crystal; space group; case; method; remark; result
FeNO2F6; Cmmm; at 6 GPa; rVV10; -; lowest optical-branch frequency at the BZ center (negative for an imaginary mode) -38.45 cm⁻¹
Lu4O; No. 221; -; LDA; -; average volume per atom 20.1 Å³ per atom
Na2S4SbY; No. 10; -; PBEsol; doubtful; CBM effective mass 0.30 m_e
K2Mg3GeP4; C222; -; PBEsol; doubtful; direction-averaged hole mass mh (harmonic mean) 0.712 m_e